N on O's site in amorphous InGaZnO4, at an O site originally bonded to Zn at 1.92 Å, Zn at 1.95 Å, In at 2.09 Å, Zn at 2.22 Å by r2SCAN (remark: a learned potential made the glass; not checked against measurements, and a related check on crystals missed; one site in one model) → E(−/+) - E_VBM 0.87 eV
amorphous SiO2 with 4.1 OH per nm², reaction Mo(CO)6 → Mo(CO)5* + CO at a full inhibitor layer of CF3COOH (bound by CF3COOH + OH* → C2O2F3* + H2O; 3.4 per nm²), less one molecule per cell,, 1.45 nm² cell, gas at 10 Pa by transition-state theory on r2SCAN+rVV10 (remark: not checked against measurements; one patch of a glass that a learned potential made; the slab has a lower form; with estimated vibrations) → log10 of the desorption rate constant of the gaseous product in s⁻¹ at 250 °C 12.4, log10 γ (γ = reaction probability per collision) at 250 °C -12.4
OH-terminated amorphous HfO2 (6.7 OH nm⁻²), reaction O-H* + HfCp(NMe2)3 → O-Hf(C5H5)(NMe2)2* + HNMe2 (HfCp(NMe2)3 = (cyclopentadienyl)tris(dimethylamido)hafnium) at a full inhibitor layer of acetic acid (bound by AcOH + OH* → C2H3O2* + H2O; 6.7 per nm²), less one molecule per cell,, at a gas pressure of 10 Pa, in a 1.19 nm² simulation cell by transition-state theory on r2SCAN+rVV10 (remark: not checked against measurements; a surface atom is drawn up, over an unknown barrier; from a constrained structure, not a true saddle; one patch of a glass that a learned potential made; other bonds change too; the top may be a constrained point on the way into the layer; with estimated vibrations) → log10(k_−1/s⁻¹) for the reverse step at 250 °C -9.3
bare C54-TiSi2(001), reaction Si(nPr)(OMe)3 → Si(nPr)(OMe)2* + OMe* (Si(nPr)(OMe)3 = trimethoxy(propyl)silane), 1.57 nm² cell, gas at 10 Pa by transition-state theory on rev-vdW-DF2//r2SCAN+rVV10 (remark: this method missed its lab check on sticking probabilities; a lower, reacted state exists; includes a rearrangement of the surface; other bonds change too; the product can fall back, so it assumes a further step that takes 1 s; the slab has a lower form) → log10 of the site-normalized net reaction rate in s⁻¹ at 150 °C, with competing channels neglected 2.9, log10 of the site-normalized net reaction rate in s⁻¹ at 250 °C, with competing channels neglected 2.5, log10 of the site-normalized net reaction rate in s⁻¹ at 350 °C, with competing channels neglected 0.9, log10 of the site-normalized net reaction rate in s⁻¹ at 450 °C, with competing channels neglected -1.4
4H-SiC (space group P63mc), Be on C's site, 4H polytype, quasi-cubic (k) C site, charge -2, no free-carrier scattering, 1e20 defects/cm³, averaged over directions by r2SCAN + T-matrix and Boltzmann transport (remark: this method missed its lab check on dopants that give free carriers; the defect's scattering is probably a little low; the change in the bonds probably reaches beyond the atoms calculated) → lattice thermal conductivity at 300 K with defect scattering from force-constant changes only 271 W/m-K
reaction Ru(CH3)Cp(CO)2(g) + 3 N2H4(g) → Ru(s) + 6 HCN(g) + 2 CO(g) + 7 H2(g) by ωB97M-V with measured sublimation enthalpies (remark: this method missed its lab check) → ΔH_rxn(298 K) 5.42 eV
oxygen vacancy (V_O) close to the interface between amorphous HfO2 and amorphous InGa3Zn2O8, 0.2 Å into the amorphous HfO2 from interface 1, total charge +2, reaction: H in the O vacancy + H on a nearby anion → the vacancy + H2 by HSE06 (remark: one path at one site in one model; an end point may not be fully relaxed; the reactants have a lower arrangement; the products have a lower arrangement; not checked against measurements) → reaction energy -0.11 eV
bare W(110), reaction SiH3(NSi2H6) → SiH2(NSi2H6)* + H* at a full inhibitor layer of aniline (bound by aniline → C6H6N* + ½ H2; 2.0 per nm²), 1.48 nm² cell, gas at 10 Pa by transition-state theory on r2SCAN+rVV10 (remark: not checked against measurements; from a constrained structure, not a true saddle; other bonds change too; with estimated vibrations) → log10(k_−1/s⁻¹) for the reverse step at 250 °C 11.3